| crystal | case | method | remark | result |
|---|---|---|---|---|
| SiO2/4H-SiC(11-20) structure after nitridation | Si atom (bonded to 1 H at 1.79 Å and 3 C at 1.83 to 1.86 Å; bonded to the added H; 3.9 Å into the 4H-SiC from the interface) at interstitial H (charge +1; 3.3 Å into the 4H-SiC from the interface) in a stack | PBEsol ΔSCF on HSE06 geometries | atoms' shifts narrowly missed their lab check; one small model of the interface; the frozen core made Si's shifts 12% too large in test molecules | Si 2p core-level shift (CLS) referenced to the same atom in the defect-free cell 1.02 eV; ΔEB^initial(Si 2p) vs. the same atom without the defect 1.09 eV; screening part of the defect-induced Si 2p core-level shift (same atom, with vs. without the defect) -0.07 eV |
| SiO2 on (110)-oriented Si | Si atom (bonded to 2 O at 1.61 to 1.63 Å and 2 Si at 2.31 to 2.34 Å; bonded to the added O; 0.6 Å into the Si from the interface) at interstitial O (charge 0; 2.0 Å into the Si from the interface) in a stack | HSE06 ΔSCF | atoms' shifts narrowly missed their lab check; one small model of the interface; the frozen core made Si's shifts 12% too large in test molecules | Si 2p core-level shift (CLS) referenced to the same atom in the defect-free cell 0.59 eV |
| monoclinic HfO2(001) film on an amorphous SiO2 substrate | Si atom (bonded to 4 O at 1.61 to 1.63 Å; 2.3 Å from the defect's centre; 4.2 Å into the amorphous SiO2 from the interface) at an O vacancy (charge +2; 6.2 Å into the amorphous SiO2 from the interface) in a stack | HSE06 ΔSCF | atoms' shifts narrowly missed their lab check; one small model of the interface; includes a wider rearrangement of the stack; not converged with the cell's size; the frozen core made Si's shifts 12% too large in test molecules | Si 2p core-level shift (CLS) referenced to the same atom in the defect-free cell 0.59 eV |
| layer of SiO2 on top of Si3N4 | Si atom (bonded to 4 N at 1.65 to 1.80 Å; 2.8 Å from the defect's centre; 3.4 Å into the amorphous Si3N4 from the interface) at interstitial O (charge -2; 3.2 Å into the amorphous Si3N4 from the interface) in a stack | r2SCAN ΔSCF on HSE06 geometries | atoms' shifts narrowly missed their lab check; one small model of the interface; not converged with the cell's size; the frozen core made Si's shifts 12% too large in test molecules | Si 2p core-level shift (CLS) referenced to the same atom in the defect-free cell -1.72 eV |